First-principles data

With LDA, we obtain for 1T-PdSe₂ a DOS within ~0.2 eV of EF of 0.406 states/eV per atom and an average vF of 5.923 10⁵ m/s.

Calculations on N₃Ta₂V in No. 38 with LAK yield a DOS within ~0.2 eV of EF of 0.056 states/eV per atom.

With rSCAN, we obtain for AuCuY₂ in No. 225 a DOS within ~0.2 eV of EF of 0.527 states/eV per atom and an average vF of 4.884 10⁵ m/s.

Calculations on Ga₂SiSnSr₃ in No. 44 with r2SCAN yield a DOS within ~0.2 eV of EF of 0.277 states/eV per atom.